We ran DFT-r2SCAN on calcite-type GaBO3 ((0001) plane strained biaxially by +2.4%, remaining dimensions unchanged) (remark: doubtful) and found that its directionally averaged hole effective mass (harmonic mean) is 1.474 mₑ. When demicheleite-(I) (BiSI) (Pnma) (-4.5% uniaxial strain parallel to [100]) is calculated with rev-vdW-DF2, the directionally averaged hole effective mass (harmonic mean) is 1.366 mₑ, the E(ε) − E(0) is 6.806 meV/atom and the applied uniaxial stress (σ > 0 for tension) is -1.515 GPa. When Ag1 Ga1 Mg2 Se4 (Pmn21) (under biaxial strain of +2.4% in the (010) plane) is calculated with DFT-r2SCAN, the directionally averaged hole effective mass (harmonic mean) is 0.574 mₑ, the E(ε) − E(0) is 7.135 meV/atom and the average in-plane stress (tensile positive) is 1.880 GPa. When Al1 Ga1 O3 (R3m) (under biaxial strain of +1% in the (0001) plane) is calculated with DFT-PBEsol, the directionally averaged hole effective mass (harmonic mean) is 0.736 mₑ, the E(ε) − E(0) is 2.793 meV/atom and the average in-plane stress (tensile positive) is 4.850 GPa.